First-principles data

m-HfO2, (Mg_Hf–S_O) defect complex, charge -1, spin 1/2, on the O site with 3 Hf at a mean 2.08 Å, about C1 symmetry, nucleus: Hf with 6 O at 2.04 to 2.23 Å and 1 S at 2.75 Å, 2.75 Å from the atom with the most spin / HSE06 (remark: this charge is never the stable one; the isotropic part lacks core polarization) / hafnium-177 hyperfine interaction tensor eigenvalue closest to zero 23.8 MHz / principal component of A(¹⁷⁷Hf) with the second-largest magnitude 24.4 MHz / largest-magnitude principal value of the ¹⁷⁷Hf hyperfine tensor 41.5 MHz